Calculated properties

formula	case	theory	remark	result
pristine surface of amorphous InGaZnO<sub>4</sub>	surface Zn atom (bonded to H and 3 O; 1.4 Å below the adsorbate-free surface's top heavy atom) beside reacted SiH3(NiPr2) (split into C6H16NSi (on Ga and O) and H (on Zn)), areal coverage of 0.86 per square nanometer	HSE06 ΔSCF on r2SCAN+rVV10 geometries	its lab check passed, but had no case like this; one small patch, and a learned potential made the glass; its calibration, in a metal, may not carry over; other products may be lower	core-level Zn 2p3/2 binding energy (from the vacuum level of the adsorbate-free surface, calibrated to one measured line) 1026.98 eV
fluorinated wurtzite ZnO(0001), with 5.6 bridging F per nm²	surface Zn atom (bonded to 3 O and 2 F; 1.1 Å below the surface's top heavy atom; one of 6 alike)	PBEsol ΔSCF on r2SCAN+rVV10 geometries	its lab check passed, but had no case like this; the slab has an unscreened polarization field; its calibration, in a metal, may not carry over	core-level Zn 2p3/2 binding energy (from the vacuum level, calibrated to one measured line) 1027.09 eV